Computed values

optB88-vdW run on GeSi4C4Sn (space group I-4) (remark: doubtful: it includes the strain energy of another functional's geometry) finished: E_form = 0.2 eV atom⁻¹